At the ωB97M-V/SMD//B3LYP-D4 level, the first intermediate in the aqueous cleavage of the Si-Si bond of Si(SiH3)F2-SiH3 (a cluster model of silicon) by HF (6 further explicit waters, etchant at 1 mol/L, associative path; at this point: adduct) shows a Wiberg index of the scissile Si–Si bond to the leaving group of 0.93, a q_IAO(central Si) of 1.19 e and an IAO atomic charge on the departing Si atom of 0.33 e.